Crystal & Space group & Case & Theory & Remark & Result & experiment \\
\hline
Al$_{2}$Ga$_{2}$N$_{3}$Sb & Cmm2, no. 35 & - & r²SCAN & - & Θ$_{D}$ (elastic) 439.6 K & - \\
BaH$_{6}$NiZn & P$\bar{6}$m2, no. 187 & - & PBEsol & - & E$_{form}$ -0.3 eV atom⁻¹ & - \\
CsKMg$_{2}$P$_{2}$ & P4mm, no. 99 & - & ωB97X & - & calculated direct band gap 6.377 eV & - \\
In2Ga2P3As & R3m & - & PET-OMAD-S (machine-learned potential) & - & cell volume per atom 23 A^3/atom & - \\
NiSiY & P6$_{3}$/mmc, no. 194 & - & LDA & doubtful: it includes the strain energy of another functional's geometry & E$_{form}$ -0.8 eV atom⁻¹ & - \\
cubic spinel CdIn$_{2}$O$_{4}$ & - & -1.2% biaxial strain in the (111) plane & HSE06 & - & calculated direct band gap 2.672 eV; strain energy 3.223 meV/atom; direction-averaged in-plane stress σ$_{ip}$ (positive for tension) -3.135 GPa & - \\
AgCaH$_{6}$Rh & F$\bar{4}$3m, no. 216 & +0.75% uniaxial strain along [001] & LDA & - & strain energy 0.122 meV/atom; uniaxial stress (+ tensile, − compressive) 0.586 GPa & - \\
c-BP & - & -1.2% uniaxial strain along [001] & HSE06 & - & calculated band gap 1.8 eV & unstrained BP (zincblende, F-43m): band gap 2.1 eV (300 K) \\
Mn3Co & Pmmm & - & PBEsol+SOC & - & net spin moment 0.0 Bohr magnetons per atom & - \\
Hf$_{2}$SSe$_{5}$Ti & Cm, no. 8 & at 6 GPa & r2SCAN+D3(BJ) & - & a 12.96 angstrom; lattice parameter b 3.576 angstrom; lattice parameter c 8.409 angstrom; mass density 7.308 g cm⁻³; mean nearest-neighbour distance 2.535 angstrom; minimum first-shell distance around Se 2.521 angstrom & - \\
Ag$_{2}$CdSe$_{3}$SiTe & Cm, no. 8 & - & vdW-DF-cx & - & cell volume per atom 26 A^3/atom & - \\
InNiSb & F$\bar{4}$3m, no. 216 & - & r²SCAN & - & cell volume per atom 20 A^3/atom & - \\
LaYMn2Ru2P4 & C222 & - & PBEsol & - & electronic density of states near the Fermi level (within about 0.2 eV) 0.554 states/eV per atom & - \\
ordered Mg$_{0.6}$Zn$_{0.4}$O & Immm, no. 71 & at 2 GPa & PBEsol & without LO-TO splitting & highest Γ-point phonon frequency 589 cm-1 & - \\
MgPb$_{4}$SSe$_{4}$ & R3m, no. 160 & - & vdW-DF2 & - & E$_{form}$ -0.7 eV atom⁻¹ & - \\
Ge$_{3}$Pb$_{11}$ & R3m, no. 160 & - & rev-vdW-DF2 & - & cell volume per atom 40 A^3/atom & - \\
Bi$_{4}$Ga$_{3}$InS$_{4}$ & P1, no. 1 & - & rVV10 & - & cell volume per atom 29 A^3/atom & - \\
Ag$_{2}$AlCu & P4mm, no. 99 & - & r2SCAN+rVV10 & - & electronic density of states near the Fermi level (within about 0.2 eV) 0.241 states/eV per atom; average v$_{F}$ 11.16 10⁵ m/s & - \\
AuLu$_{3}$O$_{6}$ & P$\bar{1}$, no. 2 & on the lattice of Lu3CuO6 & PBEsol & - & minimum optical phonon frequency ω$_{min}$ at the Γ point (imaginary modes negative) 73.08 cm-1 & - \\
InLuSe$_{2}$ & R3m, no. 160 & +0.5% biaxial strain in the (0001) plane & r²SCAN & - & cell volume per atom 28 A^3/atom & - \\
F$_{6}$NO$_{2}$Pt & Cmmm, no. 65 & at 3 GPa & rVV10 & - & cell volume per atom 12 A^3/atom & - \\
AlC$_{2}$Nb$_{3}$ & P6$_{3}$/mmc, no. 194 & - & PBEsol+DMFT & - & max. long-lived d moment (PM state) 0.055 μB; max. d-shell μ$_{inst}$ 1.695 μB; quasiparticle mass enhancement 1.067 & - \\
CaMgO$_{4}$Sr$_{2}$ & I$\bar{4}$m2, no. 119 & - & PBEsol & - & cell volume per atom 14 A^3/atom & - \\
CN$_{2}$Nb$_{2}$Ta$_{2}$ & Imm2, no. 44 & - & r²SCAN & - & EPC constant λ 1.049; electronic mean free path at T = 300 K 2.745 nm & - \\